Compound, System, Method, Remark, ¹⁷O C_Q [MHz], η_Q
low-density non-crystalline InGaZnO₄ (mass density 5.53 g/cm³), "O atom (bonded to 1 In, 1 Ga and 2 Zn; 2.10 Å from the defect) at an O vacancy holding one H (charge +1; as H on metal; the missing O was bonded to 3 Ga and 1 Zn; nearest metals Ga at 2.1 Å, Zn at 2.2 Å, Ga at 2.4 Å, Ga at 2.5 Å and Ga at 3.1 Å)", r²SCAN, such values missed their lab check; a learned potential made the glass; the structure isn't a minimum in HSE06, -1.94, 0.43